LiCaAlF6 (P312), (11-20) surface, 7.5 Å film by PET-OMAD-S (machine-learned potential) → surface energy per unit area 0.73 J m⁻²
Fe₃CoPdNi intermetallic (#38), (010) facet, 7.3 Å film by LDA → calculated band gap 0.00 eV